DFT results

formula & case & functional & remark & net Ir growth per cycle (200 °C) [atoms/nm²] \\
\hline
thermal ALD of Ir on Ir(111) from Ir(acac)3, then O2 & doses: 10 Pa for 2 s then 100 Pa for 10 s, with 5 s purges, acac: acetylacetonate & a mean-field microkinetic model on r2SCAN+rVV10//rev-vdW-DF2 (worse than guessing on published processes) & this model missed its lab check; the model has no sink for the precursor's carbon, so any that stays limits growth; self-limited growth, with solid C favoured & 0.81 \\